Calculated properties

compound & space group & case & functional & remark & result \\
\hline
AbbA–CaaC–AbbA–BaaB-stacked 4L GaS & - & stacking order: bottom → top, anions: uppercase & rev-vdW-DF2 with spin-orbit coupling & not checked against measurements & mean electrostatic potential at layer 2's atoms minus layer 1's (from the bottom) 22.9 mV; mean electrostatic potential at layer 3's atoms minus layer 2's (from the bottom) -16.0 mV; mean electrostatic potential at layer 4's atoms minus layer 3's (from the bottom) -7.1 mV \\
a-InGaZnO (In:Ga:Zn = 4:1:1) & - & O atom (bonded to 3 In; 3.67 Å from the defect) at interstitial H (charge -1; as a hydroxyl; nearest metals In at 2.6 Å, In at 2.7 Å, In at 2.7 Å, In at 2.7 Å and In at 2.7 Å) & LAK on r²SCAN geometries & such values missed their lab check; a learned potential made the glass; the structure isn't a minimum in HSE06; it may ionize in a larger cell; metals trap two of the electrons, and in HSE06 such forms are almost never as stable as charge +1 & quadrupole coupling C_Q of ¹⁷O 3.22 MHz \\
gas-phase ion-pair formation e⁻ + BMe3(OMe2) → BMe2(OMe2)⁺ + CH3⁻ + e⁻ & - & - & CCSD(T)//ωB97X-D3(BJ) & not checked against measurements & thermochemical threshold energy at 0 K 8.36 eV \\
hydrogen-passivated germanium (110) surface & - & neutral S atom on Ge's site, slab model with a 1.36 nm² lateral cell & r²SCAN+rVV10 & - & mean length of the S atom's bonds to the host (in the fourth atomic layer) 2.54 Å; mean length of the S atom's bonds to the host (in the sixth atomic layer) 2.54 Å; mean length of the S atom's bonds to the host (in the top atomic layer, without that site's H) 2.39 Å \\
In2O3 in the amorphous phase & - & O atom (bonded to 3 In at 2.05 to 2.14 Å), undefected host, quenched structure no. 6 & r²SCAN with semicore states & such values missed their lab check; a learned potential made the glass & quadrupole coupling C_Q of ¹⁷O 4.12 MHz \\
cubic SrTiO3 (Pm-3m) with Ce/(Ce+Ti) = 6.25% (1.0×10²¹ cm⁻³) & - & regularly spaced neutral dopants, constrained to the pristine r2SCAN cell, no SO coupling & TASK on r²SCAN geometries & the same calculation in HSE06 missed its lab check; forms that distort the whole host were lower & computed change in the band gap on doping (between the host-like band edges) 0.098 eV \\
elementary step Al(C2H5)2(ads) + CuCl(ads) → Al(C2H5)2Cl(ads) + Cu(ads) on η2-CuAl(001) (Al/Cu termination, axes b < c < a) & - & - & harmonic transition-state theory on rev-vdW-DF2 & this method missed its lab check on barriers; the path's real top is probably higher; only an estimate, as no saddle converged & log10 of the forward rate constant in s⁻¹ (200 °C, per site at unit coverages) 6.6; log10 of the forward rate constant in s⁻¹ (300 °C, per site at unit coverages) 7.7; log10 of the forward rate constant in s⁻¹ (400 °C, per site at unit coverages) 8.4; log10 of the backward rate constant in s⁻¹ (300 °C, per site at unit coverages) 8.2 \\
a-InGaZnO (In:Ga:Zn = 1:4:1) & - & O atom (neighbours Ga at 1.96 Å (which has 5 O), Ga at 1.96 Å (5 O), In at 2.22 Å (5 O)), quenched sample no. 1, free of defects, convolved with a 1 eV broadening function, energies calibrated on the observed peak of ZnO & r²SCAN with half a core hole & such values missed their lab check; a learned potential made the glass & onset of the O K-edge absorption (where the cross-section reaches 0.25 Mb) 531.41 eV; centroid of the O K-edge absorption (over 528 to 548 eV) 538.66 eV; peak energy of the O K-edge absorption (1st of 2 peaks) 534.6 eV; peak energy of the O K-edge absorption (2nd of 2 peaks) 539.0 eV \\
capacitor at V = 0 (film: wurtzite Al0.86B0.14N (0001), both electrodes: NbN (111) with N termination) & - & 8 cation planes thick, ordered alloy with zigzag chains of the rarer cation, rock-salt NbN strained to fit the film, single domain, at the interface that the polarization points toward & r²SCAN+rVV10 & not checked against measurements; an electrode reconstructed; an interface reacted; the film reconstructed here & areal density of contacts from the film's N to the electrode's N 1.8 per nm²; shortest length of contacts from the film's N to the electrode's N 1.39 Å; mean length of contacts from the film's N to the electrode's N 1.39 Å; areal density of contacts from the film's B to the electrode's N 1.8 per nm²; shortest length of contacts from the film's B to the electrode's N 1.51 Å; mean length of contacts from the film's B to the electrode's N 1.51 Å \\
the reaction Ru(C6H6)(chd)* → Ru(C6H6)* + chd* on Ru(10-15) precovered with 11.8 H per nm² & - & 1.69 nm² cell, chd: 1,3-cyclohexadiene & harmonic transition-state theory on RPBE//rev-vdW-DF2 & DFT didn't follow the whole path; may be too fast, as any rise to the separated fragments isn't counted & log10 of the reaction probability per collision from the gas (300 °C, if the layer doesn't block it) -13.2 \\
single-layer MoS2 loaded with 5.7 nm⁻² of added O & - & recoil ejection of SO3 from the surface, kick along the outward normal to the group SO3 as a whole with ligands that it shared with its neighbours, which has 1 S-Mo, 1 S-O and 1 O-Mo bonds to the surface and whose S lies 1.18 Å below the highest atom, 1.40 nm² cell at 0 K, one trajectory after a recoil of 3.903 eV & r²SCAN molecular dynamics & may be off, as the trajectory didn't conserve energy well & magnetic moment within the SO3's atomic spheres (at 19.75 fs) 0.00 μB; magnetic moment within the SO3's atomic spheres (at 43.72 fs) 0.00 μB; magnetic moment within the SO3's atomic spheres (at 79.5 fs) 0.00 μB; magnetic moment within the SO3's atomic spheres (at 118.5 fs) 0.00 μB; magnetic moment within the SO3's atomic spheres (at 160.49 fs) 0.00 μB \\
an extra Zn atom in borophosphosilicate glass with three B and two P to 14 Si & - & mean over cells' lowest sites & DD-PBE0 on r²SCAN geometries & not checked against measurements; the glass is a bond-switching model & transition level above valence band (+2/+1) 5.30 eV; transition level above valence band (+1/0) 5.45 eV \\
a-InGaZnO (In:Ga:Zn = 2:3:1) & - & Ga atom (bonded to 5 O; 3.89 Å from the defect) at interstitial H (charge +1; as a hydroxyl; nearest metals Ga at 2.4 Å, Ga at 2.6 Å, In at 2.7 Å, Ga at 2.8 Å and Ga at 3.0 Å) & HSE06 on r²SCAN geometries & such values missed their lab check; a learned potential made the glass & quadrupole coupling C_Q of ⁷¹Ga 11.7 MHz \\
aqueous conversion of [Cd(C6H4O2)2(H2O)2]²⁻ (distorted trigonal bipyramidal, singlet, ligand bound by 3 phenolic O) to [Cd(C6H4O2)(C6H5O2)(OH)]²⁻ (tetrahedral, singlet, ligand bound by 3 phenolic O, protonated at phenolic O) & - & balanced by liquid water; ligand, in any protonation state: catecholate & LC-ωPBE-D3(BJ)/SMD//B3LYP-D4 with no outer waters & not checked against measurements & standard Gibbs energy change at 25 °C -14.8 kJ/mol \\
Pca2₁ HfO2 with 6.25% Sn on the cation sites & - & epitaxially strained to the (001) plane of the polar phase at +2% biaxial strain, in its own lowest-energy orientation, single Hf30Sn2O64 SQS & DFT-PBEsol & not checked against measurements & shortest edge of the pseudocubic cell 4.963 Å; middle edge of the pseudocubic cell 5.117 Å; longest edge of the pseudocubic cell 5.339 Å \\
amorphous indium gallium oxide with an atomic In:Ga ratio of 1:5 & - & O atom (bonded to 3 Ga at 1.84 to 1.88 Å), undefected host, quenched structure no. 5 & r²SCAN with semicore states & such values missed their lab check; a learned potential made the glass & quadrupole coupling C_Q of ¹⁷O 4.73 MHz \\
TiSi & Pnma & Co on Si's site, rich limits set by the pure elements or spontaneous vacancies, ignoring other compounds & RPBE on r²SCAN geometries & not checked against measurements & solution energy (Ti-rich, Co from bulk Co) -0.45 eV; solution energy (Si-rich, Co from bulk Co) 1.03 eV \\
HF-induced splitting of SiF3-NHCH3 (SiCN model cluster) at its Si–N bond with H3O⁺ as co-reactant under aqueous conditions & - & 3 additional explicit water molecules, 1 M preassociated etchant, associative pathway & PBE0-D3(BJ)/SMD//B3LYP-D4 & this method missed its lab check; no saddle was found, so a constrained structure stands in for it & Gibbs energy of the second transition state relative to the separated reactants (Si-F forms and H transfer, 25 °C) -17.1 kJ/mol \\
gaseous ZrClBr2 & - & name: dibromochlorozirconium & binary-encounter-Bethe (BEB) theory on G0W0 levels//ωB97X-D3(BJ) & not checked against measurements & total electron-impact ionization cross section at 10 eV 0.215 Å²; total electron-impact ionization cross section at 12 eV 0.742 Å²; total electron-impact ionization cross section at 15 eV 3.64 Å²; total electron-impact ionization cross section at 20 eV 7.93 Å²; total electron-impact ionization cross section at 30 eV 12.9 Å²; total electron-impact ionization cross section at 50 eV 16.2 Å² \\
OH⁻-induced Si–Si cleavage of Si(SiH3)(OH)2-SiH3 in water (cluster model for Si) & - & 6 added explicit waters, c(etchant) = 1 mol/L, along the associative path & ωB97M-V/SMD//B3LYP-D4 & this method missed its lab check & Gibbs energy barrier at 25 °C (largest rise from the reactants or any minimum reached first) 53.3 kJ/mol; log10 of the Eyring rate per bond in s⁻¹ (25 °C, 1 mol/L of etchant) 3.5; log10 of the second-order Eyring rate constant per bond in L mol⁻¹ s⁻¹ (25 °C, dilute limit) 7.8 \\
a-InGaZnO (In:Ga:Zn = 2:1:3) & - & Zn atom (bonded to 4 O at 1.93 to 2.07 Å), undefected host, quenched structure no. 3 & r²SCAN with semicore states & such values missed their lab check; a learned potential made the glass & quadrupole coupling C_Q of ⁶⁷Zn 13.7 MHz \\
gas-phase loss of neutral pyridine from LaCl3(py) on electron-impact ionization, giving LaCl3⁺ and 2 outgoing electrons & - & py: pyridine & PBE0-D3(BJ)//ωB97X-D3(BJ) & not checked against measurements & thermochemical threshold energy at 0 K 11.32 eV \\
amorphous In-Ga-Zn oxide (In:Ga:Zn = 1:3:6) & - & Ga atom (bonded to 4 O; 2.70 Å from the defect) at an O vacancy holding one H (charge +1; as H on metal; the missing O was bonded to 1 Ga and 3 Zn; nearest metals Zn at 1.7 Å, Zn at 2.1 Å, Ga at 2.7 Å, Zn at 2.7 Å and Ga at 3.5 Å) & DFT-r2SCAN & not checked against measurements; a learned potential made the glass; without the cell's charged background, about 0.2 eV higher per unit of positive charge; with the core hole its sign may differ & initial-state Ga 1s binding-energy shift (relative to its element's mean in the defect-free film) 0.18 eV; initial-state Ga 1s binding-energy shift (relative to the same atom without the defect) 0.30 eV \\
diamond (Fd-3m) with As on 1.56% of the C sites (2.8×10²¹ cm⁻³) & - & periodic array of neutral dopants, at the undoped r2SCAN lattice, no spin-orbit coupling & TASK on r²SCAN geometries & not checked against measurements & number of free electrons per dopant 1 \\